r2SCAN+rVV10 gives a single tungsten adatom on Ru(0001) whose surface layer is a quarter Au (remark: not checked against measurements; the program warned about an electronic state; the slab's magnetism may be an artefact; the added element's arrangement is assumed) a barrier for exchange with a surface atom of 2.257 eV.

RPBE gives a single W adatom on Al(111) with Ru in a quarter of its top layer (remark: not checked against measurements; the search for paths was incomplete; a lower route may have been missed; a lower site may have been missed; the adatom is metastable, as it's lower once it enters or rearranges the surface; a saddle lies slightly off the traced path; the adatom is partly embedded, or the surface buckles under it; probably depends on the cell's size; functionals disagree on its spin; the added element's arrangement is assumed) a barrier for exchange with a surface atom of 0.097 eV.

PBEsol predicts that a single Mo adatom on two layers of pseudomorphic Pd on Cu(100) (remark: not checked against measurements; it may sink or react before it hops; the adatom is partly embedded, or the surface buckles under it; probably depends on the cell's size; functionals disagree on its spin; the added element's arrangement is assumed) has a barrier for exchange with a surface atom of 0.259 eV.